r2SCAN+U+V (U and V by linear response) predicts that double perovskite Cs2KAgF6 (element: Ag) has a band gap by r2SCAN+U+V of 2.98 eV.